Computed values

the reaction Ru(PhEt)(chd)* + O* → Ru(cyclo[C(CH2CH2)CHCHCHCHCH])(chd)* + OH* on Ru(10-15) (PhEt: ethylbenzene, chd: 1,3-cyclohexadiene) was studied in optB88-vdW//rev-vdW-DF2 (remark: this method puts whole depositions too far uphill; a bond is so stretched that an adsorbate may be little more than its pieces), where its reaction energy relative to isolated adsorbed species, without coadsorbate interactions equals 0.50 eV.
The reaction O-H* + (O)2AlEt* → (O)3Al* + C2H6 (later ligand exchange; following O-H* + AlEt3 → O-AlEt2* + C2H6 and then O-H* + O-AlEt2* → (O)2AlEt* + C2H6; the grafted Al is bonded to two O of the surface) on amorphous SiO2 surface with an OH density of 4.1 nm⁻² (surface supercell of 1.45 nm²) was studied in rev-vdW-DF2//r²SCAN+rVV10 (remark: not checked against measurements; may be largely strain; one patch of a glass that a learned potential made), where its energy change of reaction, final state = separated products equals 0.88 eV.
Within rev-vdW-DF2//r²SCAN+rVV10, the reaction Ru(chd)(CO)3 → C9H7O3Ru* + H* (by C-H scission; Ru(chd)(CO)3 = tricarbonyl(1,3-cyclohexadiene)ruthenium) on Cu2O(100) with a bridging OH density of 5.6 nm⁻², as a model of the native oxide on Cu (supercell area of 1.43 nm²) (remark: not checked against measurements) is found to have an annealed-surface reaction energy, separated reactants to adsorbed products of -0.13 eV.
Within optB88-vdW//r²SCAN+rVV10, the reaction aniline → NHPh* + H* (by N-H scission) on clean Co(0001) (supercell area of 0.84 nm²) (remark: not checked against measurements) is found to have an annealed-surface reaction energy, separated reactants to adsorbed products of -1.65 eV.
Within rev-vdW-DF2, the reaction CH2CCHC* + O* → CHCCHC* + OH* on the Ir(111) surface (remark: not checked against measurements) is found to have a reaction energy relative to isolated adsorbed species, without coadsorbate interactions of 0.45 eV.
Within r²SCAN+rVV10//rev-vdW-DF2, the reaction Al(CH3)(Cp)* → Al(CH3)* + (Cp)* on Al/Ni-terminated NiAl(110) (remark: this method puts whole depositions too far uphill) is found to have a reaction energy relative to isolated adsorbed species, without coadsorbate interactions of -0.38 eV.
Within optB88-vdW//rev-vdW-DF2, B–Br bond scission of BBr* to B* + Br* over Mo(110) (remark: not checked against measurements) is found to have a reaction energy relative to isolated adsorbed species, without coadsorbate interactions of -0.88 eV.
The reaction Hf(MeCp)2Me2 → Hf(MeCp)2Me* + Me* (Hf(MeCp)2Me2 = dimethylbis(methylcyclopentadienyl)hafnium) on clean Pt(111) (supercell area of 1.07 nm²) was studied in rev-vdW-DF2//r²SCAN+rVV10 (remark: not checked against measurements; its electronic state is in doubt), where its energy change of reaction from isolated reactants to adsorbed products equals -2.68 eV.
Within rev-vdW-DF2, the surface reaction SiCl2F_ads → SiCl2_ads + F_ads on NiSi(111), Ni/Si termination (remark: not checked against measurements) is found to have a reaction energy relative to isolated adsorbed species, without coadsorbate interactions of -0.46 eV.
Within HSE06-D3(BJ)//r²SCAN+rVV10, the reaction O-H* + Hf(MeCp)2Me(OMe) → O-Hf(MeCp)2Me* + MeOH (Hf(MeCp)2Me(OMe) = methoxo(methyl)bis(methylcyclopentadienyl)hafnium) at a full inhibitor layer of butanethiol (bound by BuSH + OH* → C4H9S* + H2O; 3.3 per nm²) on amorphous HfO2 surface with an OH density of 6.7 nm⁻² (supercell area of 1.19 nm²) (remark: not checked against measurements; a surface atom is drawn up, over an unknown barrier; one patch of a glass that a learned potential made) is found to have an energy change of reaction from isolated reactants to adsorbed products of 0.59 eV.
Within r²SCAN+rVV10, the etch step *W + *Br → WBr(g) (the W is an adatom, and takes Br from the terrace) on W(110) with 0.9 Br per nm² on its terrace (1.13 nm² cell) (remark: not checked against measurements) is found to have an energy change of the surface reaction up to the adsorbed products, without desorption of 0.36 eV and an energy change to the adsorbed product in its lowest-energy binding mode found of 0.19 eV.
Within r²SCAN+rVV10, the reaction [CH3O]* + HfCl4 → Cl* + [CH3O]HfCl3 at a full inhibitor layer of trimethoxy(propyl)silane (bound by Si(nPr)(OMe)3 → SiC5H13O2* + CH3O*; 1.7 per nm²) on bare TiN(100) (1.78 nm² cell) (remark: not checked against measurements) is found to have an overall reaction energy, separated reactants to separated products of -0.50 eV.
BH3* dissociation to BH2* + H* on B/Rh(111) with 23.8 B atoms/nm² (A = 1.01 nm²) was studied in optB88-vdW//rev-vdW-DF2 (remark: not checked against measurements; the surface itself rearranges; the layer rearranges into a lower form than its reference; an adsorbed state may be short-lived; the layer has a lower arrangement that the search missed), where its reaction energy relative to isolated adsorbed species, without coadsorbate interactions equals 0.07 eV.
dissociation of adsorbed HCHO into CH2* and O* on Si-terminated C54 TiSi2(111) was studied in optB88-vdW//rev-vdW-DF2 (remark: not checked against measurements), where its reaction energy relative to isolated adsorbed species, without coadsorbate interactions equals -1.05 eV.
The reaction O-H* + InMe3 → O-InMe2* + CH4 (InMe3 = trimethylindium) on amorphous Al2O3 surface with an OH density of 7.2 nm⁻² (supercell area of 1.11 nm²) was studied in optB88-vdW//r²SCAN+rVV10 (remark: not checked against measurements; one patch of a glass that a learned potential made; the slab has a lower form), where its energy change of reaction from isolated reactants to adsorbed products equals -2.59 eV, its overall reaction energy, separated reactants to separated products equals -2.31 eV and its product desorption energy equals 0.28 eV.